| Compound | Symmetry | Case | Method | Remark | Surface energy σ [J m⁻²] |
|---|---|---|---|---|---|
| HfZr2TiN2(010) surface | Amm2, orthorhombic | film thickness 3.8 Å | PBEsol | - | 2.4 |
| Rb2LiVS4 | Fddd | (010) surface, 9.8 Å film | r2SCAN | - | 0.3 |
| YNiAl3(001) surface | Pnma, orthorhombic | film thickness 21.1 Å | LDA | doubtful: it includes the strain energy of another functional's geometry | 1.9 |
| Ti2TaMo2 | R-3m | (0001) surface, 4.6 Å film | LDA | - | 2.5 |
| GaSb (gallium antimonide) | P42/mnm, tetragonal | (001)-oriented surface, film thickness 6.5 Å | r2SCAN | - | 0.5 |
| AgCuAl2Se4 | I-42m | (100) surface, 14.0 Å film | MS0 | doubtful: it includes the strain energy of another functional's geometry | 0.9 |
| MoCo2Ni(100) surface | I-4m2, tetragonal | film thickness 5.3 Å | PET-OMat-S (machine-learned potential) | - | 2.8 |
| Ag8In(100) surface | I4/mmm, tetragonal | film thickness 4.3 Å | r²SCAN+D3(BJ)-ATM | - | 1.2 |